First-principles data

BaGaF5 (space group P21)
functional: r2SCAN meta-GGA
spontaneous polarisation: 39.2 μC/cm²
switching barrier upper bound: 146 meV/atom
polar well depth upper bound: 6.6 meV/atom
ideal switching field upper bound: 174 MV/cm
non-polar reference's energy above the crystal: 6.6 meV/atom

NiCr₂TiO₆ (space group R3, No. 146)
functional: r²SCAN+U
spontaneous polarisation: 92.4 μC/cm²
switching barrier upper bound: 237 meV/atom
ideal switching field upper bound: 64.8 MV/cm
non-polar reference's energy above the crystal: 237 meV/atom

CaMnTi2O6 (space group P42mc)
functional: r²SCAN+U
spontaneous polarisation: 31.9 μC/cm²
switching barrier upper bound: 2.9 meV/atom
polar well depth upper bound: 2.9 meV/atom
ideal switching field upper bound: 2.1 MV/cm
non-polar reference's energy above the crystal: 2.9 meV/atom

FeMo₂S₄ (space group C2/c, No. 15)
functional: r2SCAN meta-GGA
spontaneous polarisation: 0.0 μC/cm²

WSeS (space group P6̄m2, No. 187)
functional: r²SCAN+rVV10
spontaneous polarisation: 0.0 μC/cm²

(O₂)SnF₅ (space group C2, No. 5)
functional: r²SCAN+rVV10
spontaneous polarisation: 17.5 μC/cm²
switching barrier upper bound: 9.3 meV/atom
polar well depth upper bound: 9.3 meV/atom
ideal switching field upper bound: 10.5 MV/cm
non-polar reference's energy above the crystal: 9.3 meV/atom

ZnSeF (space group C2, No. 5)
functional: r2SCAN meta-GGA
spontaneous polarisation: 47.8 μC/cm²
switching barrier upper bound: 131 meV/atom
polar well depth upper bound: 131 meV/atom
ideal switching field upper bound: 34.1 MV/cm
non-polar reference's energy above the crystal: 131 meV/atom

BaCa₂In₆O₁₂ (space group P6̄, No. 174)
functional: r2SCAN meta-GGA
spontaneous polarisation: 0.0 μC/cm²

BaPtO₃ (space group P6₃mc, No. 186)
functional: r2SCAN meta-GGA
spontaneous polarisation: 35.3 μC/cm²
switching barrier upper bound: 20.6 meV/atom
polar well depth upper bound: 20.6 meV/atom
ideal switching field upper bound: 9.2 MV/cm
non-polar reference's energy above the crystal: 20.6 meV/atom

Sr₃SnS₄ (space group Pmm2, No. 25)
functional: r²SCAN+rVV10
spontaneous polarisation: 13.4 μC/cm²
switching barrier upper bound: 6.4 meV/atom
polar well depth upper bound: 6.4 meV/atom
ideal switching field upper bound: 4.5 MV/cm
non-polar reference's energy above the crystal: 6.4 meV/atom

CaGa₂O₄ (space group Ama2, No. 40)
functional: r2SCAN meta-GGA
spontaneous polarisation: 111 μC/cm²
switching barrier upper bound: 271 meV/atom
polar well depth upper bound: 271 meV/atom
ideal switching field upper bound: 54.2 MV/cm
non-polar reference's energy above the crystal: 271 meV/atom

ordered MgTe₀.₅Se₀.₅ (space group P3m1, No. 156)
functional: r²SCAN+rVV10
spontaneous polarisation: 46.8 μC/cm²
switching barrier upper bound: 90.8 meV/atom
polar well depth upper bound: 90.8 meV/atom
ideal switching field upper bound: 28.3 MV/cm
non-polar reference's energy above the crystal: 90.8 meV/atom

γ-KNO₃
functional: r2SCAN meta-GGA
spontaneous polarisation: 12.2 μC/cm²
switching barrier upper bound: 27.5 meV/atom
polar well depth upper bound: 27.5 meV/atom
ideal switching field upper bound: 38.4 MV/cm
non-polar reference's energy above the crystal: 27.5 meV/atom
experiment: spontaneous polarisation = 8 μC/cm² (along [001])

Na₆PbO₅ (space group I4mm, No. 107)
functional: r2SCAN meta-GGA
spontaneous polarisation: 61.2 μC/cm²
switching barrier upper bound: 70.0 meV/atom
polar well depth upper bound: 70.0 meV/atom
ideal switching field upper bound: 21.8 MV/cm
non-polar reference's energy above the crystal: 70.0 meV/atom

ordered Ba₀.₂₅Sr₀.₇₅TiO₃ (space group I4mm, No. 107)
functional: r2SCAN meta-GGA
spontaneous polarisation: 26.4 μC/cm²
switching barrier upper bound: 0.8 meV/atom
polar well depth upper bound: 0.8 meV/atom
ideal switching field upper bound: 0.6 MV/cm
non-polar reference's energy above the crystal: 0.8 meV/atom